Calculated properties

Crystal & Space group & Theory & Result \\
\hline
monoclinic Ba$_2$CaMoO$_6$ & C2/m & r2SCAN shifted to the HSE06 gap & threshold energy for direct absorption of 1 per micrometer 3.94 eV; theoretical optical absorption onset relative to E$_g$ 0.40 eV; threshold energy for direct absorption of 10 per micrometer 4.05 eV; direct absorption coefficient at 589 nm 0.00 per μm; maximum theoretical PV efficiency for a 0.5-micrometer-thick absorber (direct absorption only) 0.3 % \\
monoclinic AuBa$_5$P & P2$_1$/m & r2SCAN+rVV10 & volume 48.9 Å3/atom \\
trigonal Hf$_2$O$_9$ScSr$_3$ & P$\bar{3}$m1 & r²SCAN & distance between the nearest hafnium and oxygen atoms 2.04 Å; distance between the nearest scandium and oxygen atoms 2.07 Å; distance between the nearest strontium and oxygen atoms 2.87 Å \\
tetragonal AgBa$_2$O$_4$Sc & P4/mmm & r²SCAN & DOS effective mass m$_d$* of the conduction band 2.8 mₑ; N$_c$ at 300 K 1.2e+20 per cm³; ΔE to next CB 1.35 eV; effective hole mass 1.3 mₑ; hole density-of-states effective mass 2.0 mₑ; effective density of states at the valence band edge at 300 K 7.2e+19 per cm³ \\
hexagonal Co$_2$Ga$_3$Hf & P6/mmm & r²SCAN & electronic density of states at the Fermi level N(E$_F$) 0.33 per eV per atom \\
Co3TeO8 & P1 & r2SCAN+U shifted to the HSE06 gap & real part of the refractive index at 589 nm with the electric field 30° off the a axis 1.38; refractive index at 589 nm for light polarized at 30° to b 2.59; n (λ = 589 nm, E at 7° to c) 3.07 \\
triclinic MoO$_2$Te & P$\bar{1}$ & HSE & maximum magnitude of the atomic-sphere moment μ(Mo) 1.74 Bohr magnetons \\
hexagonal CuGeTi & P$\bar{6}$2m & r²SCAN & net magnetic moment μ 0.00 Bohr magnetons per atom \\